1. TiMo₂ReS₈ in Pmm2, #25, biaxially strained by -0.5% in the (010) plane: PBE+D3(BJ) maximum first-shell bond length around rhenium 2.391 Å, strain perpendicular to the (010) plane 0.068 %
2. WRe₃B₈ in Imm2, #44, biaxially strained by +2.4% in the (001) plane: DFT-PBEsol maximum first-shell bond length around rhenium 2.311 Å, strain perpendicular to the (001) plane -1.159 %